crystal, symmetry, functional, result, experiment
Ir11Ni, P-6m2, PBE, density 21.00 g/cm³; mean distance to the nearest neighbour 2.699 Å; lattice constant a 2.737 Å; lattice constant c 26.48 Å; mean distance from the Ir site to its 12 nearest neighbours 2.731 Å, -
Zn, Fm-3m, PBEsol, density 7.650 g/cm³; mean distance to the nearest neighbour 2.718 Å; lattice constant a 3.843 Å; mean distance from the Zn site to its 12 nearest neighbours 2.718 Å, "Zn (distorted hcp, P63/mmc): density 7.13 g/cm³"
NaLaZr2O6, Cmmm, PBE, density 5.277 g/cm³; mean distance to the nearest neighbour 2.192 Å; lattice constant a 8.114 Å; lattice constant b 8.201 Å; lattice constant c 4.165 Å; mean distance from the Zr site to its 6 nearest neighbours 2.094 Å, -
fcc copper, -, PBE, density 8.746 g/cm³; mean distance to the nearest neighbour 2.574 Å; lattice constant a 3.641 Å; mean distance from the Cu site to its 12 nearest neighbours 2.574 Å, "density 8.93 g/cm³ (cubic, 298 K), a = 3.61 Å (cubic)"
Pb2HfTiO6, Imm2, PBE, density 8.880 g/cm³; mean distance to the nearest neighbour 2.050 Å; lattice constant a 5.792 Å; lattice constant b 8.105 Å; lattice constant c 5.870 Å; mean distance from the Hf site to its 6 nearest neighbours 2.111 Å, -
Li2TaPO6, R3, PBE, density 5.354 g/cm³; mean distance to the nearest neighbour 1.823 Å; lattice constant a 4.967 Å; lattice constant c 14.01 Å; mean distance from the P site to its 6 nearest neighbours 1.744 Å, -
BaCaNb2O6, P4/mmm, PBE, density 5.637 g/cm³; mean distance to the nearest neighbour 2.188 Å; lattice constant a 4.075 Å; lattice constant c 8.145 Å; mean distance from the Nb site to its 6 nearest neighbours 2.037 Å, -
L10 NiFe, P4/mmm, PBE, density 8.421 g/cm³; mean distance to the nearest neighbour 2.512 Å; lattice constant a 2.512 Å; lattice constant c 3.580 Å; shortest distance from Ni to another atom 2.512 Å, "a = 2.533, c = 3.582 Å (tetrataenite, X-ray diffraction); NiFe (tetrataenite, P4/mmm): density 8.28 g/cm³"
AlVO4 (aluminum orthovanadate), Cmmm, r2SCAN, density 4.250 g/cm³; mean distance to the nearest neighbour 1.862 Å; lattice constant a 6.160 Å; lattice constant b 6.407 Å; lattice constant c 2.810 Å; mean distance from the Al site to its 6 nearest neighbours 1.899 Å, -
TiWC2, R-3m, PBE, density 10.28 g/cm³; mean distance to the nearest neighbour 2.170 Å; lattice constant a 3.068 Å; lattice constant c 30.41 Å; mean distance from the W site to its 6 nearest neighbours 2.185 Å, -
ordered Mg0.5Cd0.5Se, I-42d, PBEsol, density 4.507 g/cm³; mean distance to the nearest neighbour 2.586 Å; lattice constant a 6.001 Å; lattice constant c 12.06 Å; mean distance from the Se site to its 4 nearest neighbours 2.603 Å, -
CuZn2O3, Cm, PBEsol, density 5.769 g/cm³; mean distance to the nearest neighbour 1.947 Å; lattice constant a 16.62 Å; lattice constant b 3.201 Å; lattice constant c 5.561 Å; β of the conventional cell 109.4 °, -